Compound & Space group & Case & Theory & Result & experimental value \\
\hline
lead scandium tantalate & P4/mmm, No. 123 & - & DFT-LDA & average volume per atom 13 Å³/atom & - \\
SnTiSe$_{4}$ & - & 2D sheet & GGA-PBE & WF 5.8 eV & - \\
AgK$_{5}$S$_{3}$ & P-62m, No. 189 & - & r²SCAN & formation enthalpy -1.0 eV per atom & - \\
SrCa6Pb & P4/mmm & - & DFT-LDA & average volume per atom 35 Å³/atom & - \\
NaBe3FeF9 & P-6c2 & - & PBE+U & unit-cell parameter a 6.503 Å; lattice constant c 9.654 Å & - \\
nickel metavanadate & C2/m, No. 12 & - & GGA-PBEsol & net spin moment 0.2 μB/atom & - \\
Ni$_{8}$Mg$_{2}$P & P4/mmm, No. 123 & - & GGA-PBE & formation enthalpy -0.2 eV per atom & - \\
SiGe & Imm2, No. 44 & biaxial ε$_{∥}$ = -0.5%, (010) plane & r²SCAN & computed VBM–CBM gap 0.6 eV & Si0.5Ge0.5 (alloy, amorphous): optical gap = 1.45 eV (film, hydrogenated a-Si,Ge:H, about 50 at.% Ge, glow discharge, Tauc plot) \\
AgCo & R-3m, No. 166 & +2.25% axial strain in the [0001] direction & EAM (force field) & E(ε) − E(0) 4.375 meV/atom; uniaxial stress (+ tensile, − compressive) 4.359 GPa & - \\
Sn4S5Se3 & Cm & +3% uniaxial strain along [010], other dimensions held & PET-OMAD-S+D3(BJ) (machine-learned potential) & E(ε) − E(0) 6.875 meV/atom; uniaxial stress (+ tensile, − compressive) 3.243 GPa & - \\
In2GaAlS6 & P-6m2 & at 0.5 GPa & GGA-PBEsol & unit-cell parameter a 3.940 Å; lattice constant c 15.27 Å; mass per unit volume 4.196 g/cc; mean NN distance 2.424 Å; d$_{min}$(Ga–first shell) 2.275 Å; longest Ga–neighbour distance in the first coordination sphere 2.494 Å & - \\
Ni$_{3}$CdO$_{4}$ & Pm-3m, No. 221 & +1% axial strain in the [111] direction & GGA-PBEsol & uniaxial stress (+ tensile, − compressive) 0.935 GPa & - \\
ZnCdF$_{4}$ & Cmmm, No. 65 & - & PBEsol+D3 & lowest optical phonon frequency at Γ (imaginary shown as negative) -66.81 cm-1 & - \\
hexagonal lanthanum oxysulfide & - & - & PBE0@PBE & computed VBM–CBM gap 5.1 eV & - \\
GeSnO$_{4}$ & P2$_{1}$/c, No. 14 & biaxial ε$_{∥}$ = -0.8%, (001) plane & GGA-PBEsol & computed VBM–CBM gap 0.5 eV & - \\
Mo$_{3}$NbTaNi & Cmm2, No. 35 & - & PET-OMat-S (machine-learned potential) & G$_{H}$ 68.07 GPa; polycrystalline Young's modulus (Hill) 184.7 GPa; ν$_{VRH}$ 0.356; aggregate compressional wave velocity V$_{P}$ 5.290 km/s; transverse acoustic velocity v$_{T}$ in polycrystalline form 2.498 km/s; Debye temperature Θ$_{D}$ from the average sound velocity 333.9 K & - \\